r²SCAN gives K3NaMo2O8 (P-3m1) a Mo quadrupolar coupling magnitude of 2.81 MHz and a highest ν_NQR(Mo) of 0.842 MHz.
r²SCAN predicts that Mg5ZnIn2 (P63/mmc) has an In quadrupolar coupling magnitude of 27.3 MHz and a highest ν_NQR(In) of 4.55 MHz.
r²SCAN+rVV10 gives Zn2GaTe4 (No. 121) a Ga quadrupolar coupling magnitude of 2.05 MHz, a highest ν_NQR(Ga) of 1.02 MHz, an electric field gradient Vzz at Te of 18.7 ×10²¹ V/m² and an asymmetry parameter η of the Te EFG tensor of 0.69.
r²SCAN gives BaPd2In (No. 166) a Pd quadrupolar coupling magnitude of 142 MHz, a highest ν_NQR(Pd) of 42.7 MHz, an electric field gradient Vzz at In of 20.0 ×10²¹ V/m², an asymmetry parameter η of the In EFG tensor of 0.00, an In quadrupolar coupling magnitude of 372 MHz and a highest ν_NQR(In) of 62.1 MHz.
r²SCAN gives BaPtO3 (No. 186) an O quadrupolar coupling magnitude of 8.14 MHz and a highest ν_NQR(O) of 2.40 MHz.
r²SCAN+rVV10 predicts that C7H7MgNO6 (No. 15) has a Mg quadrupolar coupling magnitude of 9.50 MHz and a highest ν_NQR(Mg) of 2.60 MHz.
r²SCAN predicts that Hf2CuAl3 (R-3m) has a Cu quadrupolar coupling magnitude of 11.4 MHz, a highest ν_NQR(Cu) of 5.70 MHz, an electric field gradient Vzz at Al of 0.94 ×10²¹ V/m², an asymmetry parameter η of the Al EFG tensor of 0.71, an Al quadrupolar coupling magnitude of 3.33 MHz and a highest ν_NQR(Al) of 0.926 MHz.
r²SCAN gives NbPd9Al2 (P4/mmm) an Al quadrupolar coupling magnitude of 0.208 MHz and a highest ν_NQR(Al) of 0.063 MHz.
r²SCAN predicts that HfPt6Zn (No. 123) has a Zn quadrupolar coupling magnitude of 1.78 MHz and a highest ν_NQR(Zn) of 0.534 MHz.
r²SCAN gives MgHgZnF6 (No. 163) a Zn quadrupolar coupling magnitude of 4.91 MHz, a highest ν_NQR(Zn) of 1.47 MHz, an electric field gradient Vzz at F of -6.90 ×10²¹ V/m² and an asymmetry parameter η of the F EFG tensor of 0.93.
r²SCAN predicts that HfZrIr (No. 62) has a Zr quadrupolar coupling magnitude of 16.5 MHz and a highest ν_NQR(Zr) of 4.87 MHz.
r²SCAN+rVV10 predicts that C5H11IN2OS (No. 2) has a S quadrupolar coupling magnitude of 31.5 MHz, a highest ν_NQR(S) of 17.3 MHz, an electric field gradient Vzz at I of 2.99 ×10²¹ V/m², an asymmetry parameter η of the I EFG tensor of 0.38, an I quadrupolar coupling magnitude of 49.8 MHz and a highest ν_NQR(I) of 14.5 MHz.